Computed values

r²SCAN predicts that the point defect Ni_Zn (site 1 of 3) in orthorhombic Sr₂Ag₃Zn₄Sn [C222, #21] (sublattice concentration 1/12) has a substitutional energy of 0.8 eV.
GGA-PBEsol gives the point defect Hᵢ⁰ in orthorhombic Al₈P₆AsSb [Amm2, #38] (32-atom supercell, elemental reference states) an E_f of 1.7 eV.
r2SCAN+rVV10 predicts that Pb substituting for Ni in V3Ni [Pm-3n] (1 in 8) has a density of states N(E) averaged over approximately EF ± 0.4 eV of 1.259 states/eV per atom.
HSE03 gives trigonal InGa₃N₂As₂ [P3m1, #156] a calculated band-gap energy of 0.0 eV.
r²SCAN predicts that orthorhombic HfGeO₄(010) surface [Cmmm, #65] (6.6 Å thick layer) has a surface energy γ of 1.1 J m⁻².
GGA-PBEsol predicts that the point defect V_Ta⁰ (8-fold site) in tetragonal Ta₄Mo₃ [I4/mmm, #139] (35-atom supercell, Mo-rich conditions) has an E_f of 4.7 eV.
HSE predicts that Sc3Pd2Al4 [P-6] has a heat of formation of -0.9 eV/atom.
r²SCAN gives the point defect Li_Zn in tetragonal Y₂Co₂Zn [P4/mbm, #127] (sublattice concentration 1/6) (remark: doubtful: the cells may be in different spin or electronic states, so their differences needn't come from the stated change) a substitutional energy of -0.9 eV.
GGA-PBEsol gives rhombohedral MgCdS₂(112̄0) surface [R3m, #160] (6.1 Å thick layer) an ionization potential of 6.0 eV.
GGA-PBEsol predicts that hexagonal SrCuSb(112̄0) surface [P6₃/mmc, #194] (8.9 Å thick layer) has a surface energy γ of 0.9 J m⁻².
r2SCAN+D3(BJ)-ATM gives triclinic Y₂Mg₃Si₂ [P1̄, #2] a density of states N(E) averaged over approximately EF ± 0.4 eV of 0.447 states/eV per atom.
HSE gives the point defect Mo_Cr in tetragonal Rb₃CrO₈ [I4̄2m, #121] (sublattice concentration 1/4) a substitutional energy of -0.9 eV.
HSE12s gives Pt substituting for Ni in CoNi2Cu3Al6 [Cmmm] (1 in 4) a density of states N(E) averaged over approximately EF ± 0.4 eV of 0.185 states/eV per atom and a spin polarisation near the Fermi level of -17.31 %.
r²SCAN predicts that orthorhombic NiSi₂P₃(100) surface [Imm2, #44] (7.0 Å thick layer) has an average nearest-neighbor distance ⟨dNN⟩ of 2.203 angstrom, a vertical distance between the film's topmost and bottommost nuclei of 6.894 angstrom and a shortest interatomic contact of 2.150 angstrom.
r2SCAN+SOC predicts that hexagonal Laves phase YRu₂(101̄0) surface (13.5 Å thick layer) has a density of states N(E) averaged over approximately EF ± 0.2 eV of 1.160 states/eV per atom.
MS-PBEl gives tetragonal YScAs(100) surface [P4/nmm, #129] (8.1 Å thick layer) a density of states N(E) averaged over approximately EF ± 0.2 eV of 1.017 states/eV per atom.
HSE gives a neutral Nb vacancy (next to 2 Ge, 2 Nb, 6 Si and 2 Ti) in Ti4Nb4Si5Ge3 [Pm] (32-atom cell, from the pure elements) (remark: doubtful: it includes the strain energy of another functional's geometry) an E_f of 2.4 eV.
BLYP+D3(BJ) predicts that cubic Sr₂ZnSeO₆ [Fm3̄m, #225] has a volume of 12 Å³ per atom.
r²SCAN predicts that orthorhombic HfSnO₄ [Cmmm, #65] has a K0 of 217 GPa.
r²SCAN gives the point defect V_Ti⁰ in rhombohedral Ti₂TaMo₂ [R3̄m, #166] (35-atom host supercell) a density of states N(E) averaged over approximately EF ± 0.4 eV of 1.021 states/eV per atom.
r²SCAN gives the point defect Al_Co (site 2 of 3) in tetragonal Fe₇Co₅Ni₂ [P4/mmm, #123] (dopant: Al, 20%) a density of states N(E) averaged over approximately EF ± 0.4 eV of 0.735 states/eV per atom, a spin polarisation near the Fermi level of -61.16 %, a net spin magnetic moment per cell of 29.14 μB and a highest spin moment of any atom of 3.205 μB.
MACE-MPA-0 (machine-learned potential) predicts that orthorhombic Ba₃SrSb₄O₁₄ [Amm2, #38] has a volume of 16 Å³ per atom.
revTPSS gives a neutral O vacancy (next to 3 Ir) in MoIr3O8 [R-3] (24-atom cell) a density of states N(E) averaged over approximately EF ± 0.4 eV of 0.343 states/eV per atom.
PBEsol+DMFT predicts that the (101) surface of NdCo2As2 [I4/mmm] (3.7 Å film) has a maximum PM-phase persistent d-shell moment of 0.481 μB, a largest unscreened (instantaneous) d-shell local moment of 1.470 μB and a quasiparticle mass enhancement of 1.810.
GGA-PBEsol predicts that monoclinic Cd₆SSe₄Te [C2, #5] has a hole effective mass (harmonic mean over directions) of 0.172 mₑ, a VRH shear modulus G of 15.42 GPa, a Hill-averaged Young's modulus of 42.04 GPa, a Poisson's ratio from the Hill-averaged bulk and shear moduli of 0.363 and a longitudinal wave velocity of the polycrystalline aggregate of 3.581 km/s.
LDA gives orthorhombic In₃Ga₂N₅ [Imm2, #44] a calculated highest occupied to lowest unoccupied eigenvalue gap of 0.165 eV.
HSE gives the (010) surface of AuSnSbTe3 [P21/m] (6.4 Å film) a calculated band-gap energy of 0.9 eV.
HSE predicts that tetragonal Bi₂O₂Se [I4/mmm, #139] has a calculated largest energy gap near the Fermi level of 1.132 eV and a calculated highest occupied to lowest unoccupied eigenvalue gap of 1.132 eV.
r²SCAN predicts that tetragonal Co₈Li₃ZnGe₄ [I4/mmm, #139] has a ρ of 7.871 g/cm^3, an average nearest-neighbor distance ⟨dNN⟩ of 2.408 angstrom, a cell length a of 5.684 angstrom, a c lattice constant of 11.08 angstrom, an average distance from Zn to its 14 nearest neighbors of 2.621 angstrom and an average distance from Li to its 14 nearest neighbors of 2.626 angstrom.
PET-OMat-S+D3(BJ) (machine-learned potential) gives As substituting for Se (site 2 of 3) in ZrPt2S3Se3 [P3m1] (1 in 12) a substitutional energy of 0.4 eV.
PET-OMat-S (machine-learned potential) gives the point defect Os_Ru in trigonal Ta₂Ru [P3̄m1, #164] (sublattice concentration 1/12) a substitutional energy of -0.1 eV.
r²SCAN predicts that the point defect Li_Ni (site 1 of 2) in tetragonal Ni₃Au [I4/mmm, #139] (dopant: Li, 6.67%) (remark: doubtful: the k-mesh, or the interpolation on it, may be too coarse) has a net spin magnetic moment per cell of 8.739 μB.